Calculated properties

| Crystal | Symmetry | System | Functional | Remark | Result |
|---|---|---|---|---|---|
| ClScSe | Pmmn | - | MS2 | doubtful | harmonic mean of the directional hole effective masses 0.578 m_e |
| AlGa2Ti | I4/mmm | - | r2SCAN+SOC | - | average volume per atom 15 Å³/atom |
| Br3ClNa2Pd | Amm2 | - | PBEsol+DMFT | - | highest long-lived on-site d-electron moment in the paramagnetic (PM) phase 0.000 μB; largest unscreened (instantaneous) d-shell local moment 0.801 μB |
| Au2Br4CsRb5 | C2/m | (001) in-plane biaxial strain of -1.5%, no out-of-plane cell relaxation | PBEsol | - | E(ε) − E(0) 1.638 meV atom⁻¹; mean biaxial stress (tension positive) -0.438 GPa |
| CaCdSi | Cmcm | - | PET-MAD-S 1.6 (machine-learned potential) | - | highest phonon frequency at q = 0 for the cell used in the calculation 308.4 cm-1 |
| BCRhY | P4/nmm | - | optB88-vdW | - | DOS near EF (about ±0.2 eV) 0.399 states/eV per atom |
| Al2NiS4 | C2/m | lattice parameters set to NiGa2S4 values | LDA | - | largest local magnetic moment (spin contribution) 1.083 μB |
| Al3As2GaP2 | Amm2 | -0.8% uniaxial strain parallel to [100] | r2SCAN+D3(BJ) | without LO-TO splitting | highest optical phonon frequency at Γ 430 cm-1 |
| TiMnRhSi | F-43m | - | r2SCAN | - | average electron effective mass 0.56 m_e |
| C4NbW3 | Cmm2 | - | r2SCAN | - | ΔHf -0.2 eV/atom |
| CGe5Sn2 | Cmm2 | - | OFR2 | - | average volume per atom 22 Å³/atom |
| BaNi2Pt2Sr | Imm2 | - | PBEsol | - | average volume per atom 18 Å³/atom |